First-principles data

Compound  System  Theory  Remark  Energy required to fully detach neutral HfF<sub>4</sub> without re-optimisation of either fragment [eV]
(-111) facet of monoclinic HfO<sub>2</sub>, bare before replacement of O by 2 F at 5.3 nm⁻²  recoil ejection of HfF4 from the surface, HfF<sub>4</sub> with its bridging ligands kicked collectively along the outward normal, 3 Hf–O + 1 Hf–F + 4 F–Hf bonds to the surface, Hf depth 1.86 Å below the top atom, cell area 1.31 nm², 0 K  HSE06 on r²SCAN geometries  not checked against measurements  15.62